Fe3Co3Pt2 (space group Fmmm, #69) by N12 -> DOS within ~0.4 eV of EF 1.126 states/eV per atom, spin polarization near the Fermi level -33.45 %, largest local spin magnetic moment μ_spin 2.612 μB
MoW2O8 (space group Amm2, #38) by LDA (remark: doubtful: it includes the strain energy of another functional's geometry) -> enthalpy of formation -2.46 eV per atom
Sr2MgIn2 (space group P4/mbm, #127), Sn substitutional on In, site fraction 1/12 by AM05 (remark: doubtful: it includes the strain energy of another functional's geometry) -> substitution energy E_sub -0.57 eV
CdCr2SnO6 (space group R3, #146) by PBEsol+DMFT -> largest screened d-shell local moment in the paramagnetic phase 2.933 μB, largest unscreened (instantaneous) d-shell local moment 3.064 μB
Sc4AgZn (space group P4/mmm, #123) by PET-OMat-S (machine-learned potential) -> mean atomic volume 21.6 Å3/atom
LuSn2(0 0 1) surface (space group Cmcm, #63), 10.6 Å thin film by r2SCAN -> specific surface energy 0.98 J/m2
Sc5Si3 (space group P63/mcm, #193), As substitutional on Sc (8-fold site), site fraction 1/20 by r2SCAN -> DOS within ~0.4 eV of EF 0.619 states/eV per atom
Sr6CSeCl6 (space group P4/mmm, #123), neutral antisite C on the Cl sublattice (site 1 of 3), 28-atom cell, chemical potentials of the pure elements by vdW-DF2 (remark: doubtful: it includes the strain energy of another functional's geometry) -> defect formation enthalpy ΔHf 6.81 eV
ordered Hf1.5Ti1.5Al0.25In0.75 (space group Fmm2, #42) by r2SCAN -> average distance between In and its 12 nearest neighbours 3.045 angstrom
pyrite-type SnO2 (space group Pa-3), H substituting for O, 1 in 16 by PBEsol -> substitution energy E_sub 4.01 eV
Ba3MgFe2O9 (space group P-3m1), Ru substituting for Fe, 1 in 6 by r2SCAN -> calculated largest energy gap near the Fermi level 0.445 eV, calculated occupied-unoccupied gap 0.445 eV
Ti3Mo2Pt(1 1 0) surface (space group P4/mmm, #123), 6.7 Å thin film by HISS -> DOS within ~0.2 eV of EF 0.774 states/eV per atom
Ti3Ge (space group I4/mmm, #139), Sn substitutional on Ge, site fraction 1/9 by r2SCAN -> lattice parameter a 3.892 angstrom, c 8.591 angstrom, ⟨d⟩ from the doped site to its 12 NNs 2.906 angstrom, change in cell volume per atom 1.313 %
BiTeS (space group C2/m, #12) by PBEsol (remark: doubtful: the k-mesh, or the interpolation on it, may be too coarse) -> c 5.630 angstrom, mean NN distance 2.755 angstrom
ordered InP0.25As0.75 (space group Pm, #6), neutral antisite P on the As sublattice (site 3 of 3), 32-atom cell, chemical potentials of the pure elements by PBEsol -> defect formation enthalpy ΔHf -0.02 eV
Zr4AuGe (space group P4/mcc) by r2SCAN -> DOS within ~0.4 eV of EF 0.886 states/eV per atom